Q: What does MS1 give for ThSnTe3 in P21/m?
A: The me* is 1.04 m_e.

Q: What does HSE06+D3 give for trigonal W3S2Se4 in P3m1?
A: The me* is 0.36 m_e.

Q: What does r²SCAN give for monoclinic MgNa4Si2Se6 in C2?
A: The me* is 0.77 m_e.

Task: estimate the LDA result for orthorhombic ordered NaGaSe0.5Te1.5 in Fmm2 (+1.2% biaxial strain in the (010) plane) (remark: doubtful: the gap is so narrow that the bands may be inverted).
Answer: me* 0.23 m_e